r²SCAN+rVV10 predicts that a (100)-oriented tetragonal Cu₂CaGeS₄ surface (I4̄2m, No. 121) (11.6 Å thick film) has an ionization potential of 5.1 eV. DFT-r2SCAN predicts that Ag on the Zr site in Ruddlesden-Popper ZrBa₂O₄ (I4/mmm, No. 139) (site fraction 1/5) has a net spin moment of the cell of 1 μB and a largest spin moment on one atom of 0.364 μB. DFT-PBEsol predicts that a (001)-oriented monoclinic RuYO₄ surface (P2₁/c, No. 14) (7.2 Å thick film) has a theoretical band gap of 0.0 eV. DFT-PBEsol gives Sb on the Ge site in triclinic La₆SiGe₂Se₃ (P1̄, No. 2) (site fraction 1/6) a substitution energy of -1.0 eV.